Computed values

At the r2SCAN+rVV10 level, a film of face-centered cubic Pt(100) on orthorhombic Rb2Se3(010) shows a shortest nearest-neighbour distance across the interface of 2.39 angstrom and an interface dipole of 3.47 eV.

At the r2SCAN+rVV10 with HSE06 band edges level, a rhombohedral GeSb2Te4(0001)/stannite-type Cu2CdSnTe4(101) stack shows a valence band offset ΔEv (positive if lower in Cu2CdSnTe4) of 0.233 eV and a conduction band offset ΔEc (positive if lower in Cu2CdSnTe4) of -0.0518 eV.

According to r2SCAN+rVV10, P63/mmc V2AlC(0001) on Fm-3m NiSi2(111) has an interfacial work of separation of 4.03 J/m2, a shortest nearest-neighbour distance across the interface of 2.34 angstrom and a work function of V2AlC minus that of NiSi2 of 0.264 eV.

According to r2SCAN+rVV10, a film of monoclinic Nb2Se(001) on trigonal BaMg2P2(10-11) (remark: this method failed a lab check: work of separation) has an interfacial work of separation of 0.882 J/m2.

According to r2SCAN+rVV10, a film of hexagonal Zr(0001) on monoclinic LaTaO4(100) (remark: this method failed a lab check: work of separation) has an interfacial work of separation of 1.96 J/m2.

At the r2SCAN+rVV10 with HSE06 band edges level, B2O3(01−11) (trigonal boria type) with an Au(001) overlayer shows an n-type Schottky barrier of 3.67 eV.

At the r2SCAN+rVV10 level, a film of CsCl-type TiTc(110) on tetragonal Cu2ZnGeS4(110) shows a shortest nearest-neighbour distance across the interface of 2.28 angstrom and an interface dipole of -0.791 eV.

According to r2SCAN+rVV10 with HSE06 band edges, hexagonal Hf(0001)/tetragonal Ga2AsP(112) [zincblende (110)] (remark: this method failed a lab check: a barrier's change between two metals on one substrate) has an n-type Schottky barrier of 0.726 eV and a p-type Schottky barrier of 1.03 eV.

According to r2SCAN+rVV10 with HSE06 band edges, a tetragonal CaO2(001)/t-ZrO2(001) stack has a valence band offset ΔEv (positive if lower in ZrO2) of 1.28 eV and a conduction band offset ΔEc (positive if lower in ZrO2) of 0.698 eV.

At the DFT (r2SCAN) level, the amorphous Al2O3–Hf3Fe interface (remark: a learned potential made the glass; this method failed a lab check: effective work function on HfO₂) shows an effective work function (EWF) of 3.64 eV.

According to r2SCAN+rVV10, Fm-3m Cu(100) on Fm-3m RbF(100) (remark: this method failed a lab check: work of separation) has an interfacial work of separation of 0.353 J/m2.

At the r2SCAN+rVV10 with HSE06 band edges level, CrSi2-type TaGe2(0001)/hexagonal CuI(0001)A (remark: this method failed a lab check: a barrier's change between two metals on one substrate) shows an n-type Schottky barrier of 1.64 eV and a p-type Schottky barrier of 0.957 eV.

At the HSE06 with spin–orbit coupling level, the interface of GaSb0.1875As0.8125 with GaAs on a (110) GaAs substrate shows a conduction band offset ΔEc (positive if lower in GaSb0.1875As0.8125) of -0.0530 eV, a valence band offset ΔEv (positive if lower in GaAs) of 0.316 eV, a calculated bandgap of GaSb0.1875As0.8125 of 1.04 eV and a calculated bandgap of GaAs of 1.30 eV.

At the r2SCAN+rVV10 level, a film of triclinic HfZrO4(001) [baddeleyite (001)] on monoclinic BiVO4(010), lattice match 2 shows an interfacial work of separation of 2.30 J/m2, a shortest nearest-neighbour distance across the interface of 2.20 angstrom and an interface dipole of -0.116 eV.

According to DFT (r2SCAN), MgTi4N5 (Immm) has a G of 201 GPa and a Young's modulus (Y) of 482 GPa.

According to r2SCAN+rVV10, a film of vacancy-ordered double perovskite Cs2ZrCl6(111) on tetragonal Cu2WS4(001), lattice match 2 has an interfacial work of separation of 0.191 J/m2, a shortest nearest-neighbour distance across the interface of 3.39 angstrom and an interface dipole of -0.138 eV.